Calculated properties

Calculations on a C atom (in C10H14IrO4; bonded to H and 2 C; C-C 1.40 to 1.42 Å) of the adsorbed product of the step O-H* + Ir(acac)3 → O-Ir(acac)2* + Hacac on hydroxylated alpha-phase Al2O3 (0001) with 15.3 × 10¹⁴ bridging OH groups per cm² (coverage 0.73 per nm²) with r2SCAN+rVV10 (remark: the product may have lower forms) yield an internuclear distance of the carbon-hydrogen bond of 1.08 Å and a z − z(top heavy atom of the adsorbate-free surface) of 4.2 Å.

Calculations on a Ga atom (bonded to 4 O; 3.62 Å from the defect) at interstitial H (charge +1; as a hydroxyl; nearest metals Ga at 2.4 Å, Zn at 2.5 Å, Zn at 2.5 Å, Zn at 2.7 Å and Zn at 2.7 Å) in amorphous Ga-Zn oxide (Ga:Zn = 1:2) with HSE06 on r2SCAN geometries (remark: such values missed their lab check; a learned potential made the glass; includes a lasting rearrangement of the glass) yield a ⁷¹Ga quadrupolar coupling constant C_Q of -22.1 MHz.

Calculations on a C atom (bonded to 2 C and Si) of intact adsorbed SiPh(OMe)3 on dried amorphous SiO2 surface with strained, exposed Si and a free OH density of 1.4 nm⁻² (coverage 0.69 per nm²) with HSE06 ΔSCF on r2SCAN+rVV10 geometries (remark: not checked against measurements; one small patch, and a learned potential made the glass; the surface is metastable, as it has a lower form; at best metastable, as a reacted form is lower) yield a core-level C 1s binding-energy shift (relative to C bonded to 2 C and Si in gaseous SiPh(OMe)3) of 0.88 eV.

With DFT-r2SCAN, we obtain for Ni on Al's site at the threading edge (a-type) dislocation in AlN [P63mc] (Burgers vector 1/3⟨11-20⟩, line along [0001], glide plane (1-100), core structure: 4 ring, one defect per 10.0 Å of line) (remark: not checked against measurements) a +1/0 charge-state transition energy at the dislocation core, referenced to the bulk valence band edge of 0.80 eV, a 0/-1 charge-state transition energy at the dislocation core, referenced to the bulk valence band edge of 1.63 eV, an ε(+1/0) − E_VBM in the bulk of 0.08 eV, an ε(0/-1) − E_VBM in the bulk of 2.02 eV and an ε(-1/-2) − E_VBM in the bulk of 4.18 eV.

With r2SCAN+rVV10, we obtain for the etch step (*Si)Si(OH)3 + HF(g) → *SiH + SiF(OH)3(g) (HF breaking the last Si-Si back bond; once the site has reacted with 2 H2O) on hydrogen-terminated silicon (110) with one Si-H bond per top-layer atom (1.25 nm² cell) a zero-point energy correction to the barrier relative to the adsorbed reactant of -0.08 eV, a zero-point energy difference, transition state minus isolated reactants of 0.01 eV and a ZPE correction to E_ads (before reaction) of 0.09 eV.

Calculations on thermal Ir ALD on Ir(111) (Ir(hfac)(CO)2/purge/HI/purge/H2/purge) (doses: 10 Pa for 2 s then 100 Pa for 10 s then 100 Pa for 10 s, with 5 s purges, hfac: hexafluoroacetylacetonate) with a mean-field microkinetic model on rev-vdW-DF2 (worse than guessing on published processes) (remark: this model missed its lab check; the model has no sink for the precursor's carbon, so any that stays limits growth; by-products leave only because the model's crowding weakens their binding; self-limited growth, with solid C favoured) yield a net Ir GPC at 200 °C of 0.76 atoms/nm², a net Ir GPC at 300 °C of 2.0 atoms/nm² and a net Ir GPC at 400 °C of 2.3 atoms/nm².

With PBE0-D3(BJ) on r2SCAN+rVV10 geometries, we obtain for the reaction Si-C + CH3OH → Si-OCH3 + H-C of one molecule with one Si-C bond in CH2-bridged OSG (SiCOH) with CH2 at 25% of the bridging sites (modeled as Si32C16O48H32) (at one 1.86 Å bond picked for a low transition state, with the attacked Si bonded to 3 O and 1 C, and the leaving C to 2 H and 2 Si at angles of 108°, 111° and 114° to the bond) (remark: the same calculation in r2SCAN+rVV10 missed its lab check on reaction energies; the glass is a bond-switching model) a ΔE_r with respect to the isolated gas molecule and the empty glass host (exothermic if < 0) of -0.68 eV.

With DFT-PBEsol, we obtain for the band of the antisymmetric deformation of CH3 bonded to Mo and Si (mixed with the umbrella of CH3 bonded to Mo and Si; the lower in wavenumber of 2 such; one mode per cell) at the reacting site before the step Cl* + SiMe3* → SiMe3Cl (earlier: SiMe3Cl dissociates at its bond to Cl) on pristine Mo(110) (1.1 nm² cell) (remark: not checked against measurements) an absolute IR intensity A per cell (E-field perpendicular to the surface) of 0.0 km/mol.